Crystal & Space group & Case & Functional & Remark & Result \\
\hline
Heusler Co2VSi & - & - & PBE & - & atomic volume 11.4 Å3/atom \\
CoPd3Si4 & Pm & - & PBEsol & - & electronic DOS g(E_F) 0.250 states/eV per atom \\
β-MoGe2 & I4/mmm & +1% biaxial strain in the (001) plane & PET-MAD-S 1.6 (machine-learned potential) & - & E(ε) − E(0) 3.567 meV/atom; average in-plane stress (σ_xx + σ_yy)/2 (tensile > 0) 3.771 GPa \\
BiAlO3 & Cm & - & PBEsol & - & formation energy -2.07 eV per atom \\
Pt2CuAl6 & I4/mmm & - & r²SCAN+SOC & - & atomic volume 16.7 Å3/atom \\
Mn3AgN & P-4m2 & -0.5% biaxial strain in the (001) plane & MACE-MPA-0 (machine-learned potential) & doubtful & E(ε) − E(0) 0.379 meV/atom; average in-plane stress (σ_xx + σ_yy)/2 (tensile > 0) -0.993 GPa \\
ordered Ba0.5Sr0.5FBr & R-3m & - & vdW-DF-C09 & - & formation energy -3.27 eV per atom \\
ordered W0.5Mo0.5S2 & - & two-dimensional structure & PBEsol & - & computed smallest valence-to-conduction band gap at the same k-point 1.713 eV \\